PBEsol gives a selenium dopant on an oxygen site in Sn2OF5 in C2/m (site fraction 1/4) a ΔE_sub of 3.39 eV. MS0 gives Pb substituting for Sn in Ag2ZnSnS4 in I-4 (1 in 4) (remark: doubtful: it includes the strain energy of another functional's geometry) a ΔE_sub of 1.06 eV. r²SCAN gives a NbCr(110) slab in Pm-3m (4.3 Å thick layer) a specific surface energy of 2.26 J m⁻². SevenNet-l3i5 (machine-learned potential) gives Mn substituting for Fe in WFe2Ni in P4/mmm (1 in 16) a ΔE_sub of 0.11 eV.